Calculated properties

Q: What does r2SCAN+U give for neutral V(O) in monoclinic La₂MnNiO₆?
A: The change in net magnetic moment per vacancy is 0.00 μ_B.

Q: What does r2SCAN give for chalcopyrite AlAs₂In?
A: The volume is 25.4 Å^3/atom.